First-principles data

| Crystal | Symmetry | Functional | Remark | Formation energy [eV atom⁻¹] |
|---|---|---|---|---|
| In₂GaAl₂P₅ | I4̄m2, #119 | r²SCAN+D3(BJ) | doubtful: it includes the strain energy of another functional's geometry | -0.52 |